First-principles data

Mo3 Ta4 [P6/mmm], on the lattice of Ta4Cr3 / PBEsol / density of states N(E) averaged over approximately EF ± 0.2 eV 0.884 states/eV per atom
PbSc2RuO6 [R3], +1% biaxial strain in the (0001) plane / PBEsol / density of states N(E) averaged over approximately EF ± 0.2 eV 0.473 states/eV per atom / spin polarisation near the Fermi level -98.59 % / largest atomic spin magnetic moment 1.161 μB / E_strain 1.841 meV/atom / mean biaxial stress (tension positive) 2.424 GPa
Al1 As1 Ga2 N2 [P3m1] / AM05 / density of states N(E) averaged over approximately EF ± 0.2 eV 0.153 states/eV per atom
Cu1 Ir2 Pt1 [P4/mmm] / LDA (remark: doubtful) / density of states N(E) averaged over approximately EF ± 0.2 eV 1.159 states/eV per atom / mean carrier speed at the Fermi energy 3.714 10⁵ m/s
ordered Sn2.5Ge0.5C2 [Cm] / r2SCAN+SOC / density of states N(E) averaged over approximately EF ± 0.2 eV 0.040 states/eV per atom
Li2IrIn [F-43m] / HSE06 / density of states N(E) averaged over approximately EF ± 0.2 eV 0.267 states/eV per atom / mean carrier speed at the Fermi energy 9.407 10⁵ m/s
β-W-type Nb3In, +1% biaxial strain in the (110) plane / BLYP / density of states N(E) averaged over approximately EF ± 0.2 eV 1.553 states/eV per atom / E_strain -1.957 meV/atom / mean biaxial stress (tension positive) -0.431 GPa
Ag1 Au5 Zn1 [P4/mmm] / PBEsol+D3(BJ) / density of states N(E) averaged over approximately EF ± 0.2 eV 0.270 states/eV per atom
AgSbTe [C2/m] / r2SCAN / density of states N(E) averaged over approximately EF ± 0.2 eV 0.205 states/eV per atom
C4 Si3 Ta1 [R3m] / LAK / density of states N(E) averaged over approximately EF ± 0.2 eV 0.296 states/eV per atom
Ru2HfGe2 [I4/mmm], on the lattice of Co2HfGe2 / r2SCAN / density of states N(E) averaged over approximately EF ± 0.2 eV 0.659 states/eV per atom
Mg1 Sr1 Zn1 [P4/nmm] / r2SCAN+SOC / density of states N(E) averaged over approximately EF ± 0.2 eV 0.652 states/eV per atom